Calculated properties

Sr2Ru2GeN (space group Immm)
functional: derived from the RPA on formation and cohesion (on PBEsol's orbitals)
formation energy per N atom by the RPA: -2.34 eV

LiCaN (space group Pnma)
functional: derived from the RPA on formation and cohesion (on PBEsol's orbitals)
formation energy per N atom by the RPA: -2.09 eV